single CH4 molecule on suspended single-layer h-BN containing a one-ring, six-atom vacancy with 6 singly H-terminated edge atoms, at the saddle point for passage through the sheet by HSE06-D3(BJ) on r2SCAN+rVV10 geometries → theoretical Γ-point band gap (72-atom sheet supercell) 5.57 eV